BN in F-43m, O on N's site next to O on N's site, charge 0, atom: B with 1 O at 1.49 Å, 2 N at 1.58 Å and 1 B at 1.72 Å, 1.5 Å from the defect / PBEsol ΔSCF on r2SCAN geometries (remark: such values missed their lab check, which had only other elements) / B 1s binding energy shift with respect to the pristine bulk -1.16 eV